crystal  symmetry  functional  result
ZrS2  No. 166  r2SCAN+rVV10  average second-order on-site IFC of Zr atoms 170 N/m; average second-order on-site IFC of S atoms 127 N/m
CsMgPO4  No. 14  r2SCAN  highest polar LO phonon frequency 1175 cm⁻¹